Simulation summary

the dissociation step *MoO2(CH3)Br → *MoO2Br + *CH3 on the (110) facet of Mo was studied in r²SCAN+rVV10//rev-vdW-DF2 (remark: this method puts whole depositions too far uphill), where its reaction energy (each species adsorbed separately) equals -0.29 eV.
Within optB88-vdW//rev-vdW-DF2, loss of one H atom from adsorbed CH4 to the surface, forming CH3* and H*, on Si-terminated CoSi2(111) (remark: not checked against measurements) is found to have a reaction energy (each species adsorbed separately) of -0.06 eV.
Within HSE06-D3(BJ)//r²SCAN+rVV10, the reaction [CHO2]* + MoCl5 → Cl* + [CHO2]MoCl4 at a full inhibitor layer of HCOOH (bound by HCOOH + OH* → CHO2* + H2O; 4.1 per nm²), less one molecule per cell, on OH-terminated amorphous SiO2 (4.1 OH nm⁻²) (slab cell with a surface area of 1.45 nm²) (remark: not checked against measurements; one patch of a glass that a learned potential made; the slab has a lower form) is found to have a reaction energy (from the separated reactants to the adsorbed products) of -0.46 eV.
Within r²SCAN+rVV10//rev-vdW-DF2, decomposition of surface-bound CH3C(CH)OH to CH3C(C)OH* and H* on Ru/Si-terminated CsCl-type RuSi (110) (remark: not checked against measurements) is found to have a reaction energy (each species adsorbed separately) of -0.07 eV.
Within rev-vdW-DF2, the reaction Al(C2H5)F2* → AlF2* + C2H5* on Al-terminated Al3Ti(110) (remark: this method puts whole depositions too far uphill) is found to have a reaction energy (each species adsorbed separately) of 0.52 eV.
*CH2CHCHCH2 + *O → *CH2CHCCH2 + *OH on Rh(211) was studied in optB88-vdW//rev-vdW-DF2 (remark: not checked against measurements), where its reaction energy (each species adsorbed separately) equals 0.43 eV.
*CH3C(C)OH + *O → *CH3C(C)O + *OH on Ru(0001) was studied in rev-vdW-DF2 (remark: not checked against measurements), where its reaction energy (each species adsorbed separately) equals 0.53 eV.
The reaction [C4H9S]* + Ru(EtCp)2 → EtCp* + [C4H9S]Ru(EtCp)* (Ru(EtCp)2 = bis(ethylcyclopentadienyl)ruthenium) at a full inhibitor layer of butanethiol (bound by BuSH + OH* → C4H9S* + H2O; 3.0 per nm²), less one molecule per cell, on hydroxylated m-ZrO2(-111) with 4.5 × 10¹⁴ bridging OH/cm² (slab cell with a surface area of 1.33 nm²) was studied in ωB97M-V//r²SCAN+rVV10 (remark: not checked against measurements; the separated products may be too high), where its reaction energy (from the separated reactants to the separated products) equals 3.23 eV.